First-principles data

Cd3F2Br3Cl [#42] / DFT (PBEsol) / mean bond length at the Cl site for 3-fold coordination: 2.625 Å
Hf2AsO2Cl [#4] / DFT (PBE) / mean bond length at the Cl site for 3-fold coordination: 2.715 Å